Simulation summary

crystal  space group  theory  remark  EMFP at 295 K, ∥ a (ρλ product / phonon-limited resistivity) [nm]  electron mean free path λ along b at 295 K, from the ρλ product and the phonon-limited resistivity [nm]  electron mean free path in the c direction at 295 K, as the ρλ product over the electron-phonon resistivity [nm]  a-axis electron mean free path at 295 K (current-weighted average) [nm]  current-weighted electron MFP along b at 295 K [nm]  λe along c (current-weighted, T = 295 K) [nm]
Lu2Ni2Al  Immm  r²SCAN + Boltzmann transport  this method missed its lab check  8.72  6.27  5.90  9.29  7.05  6.60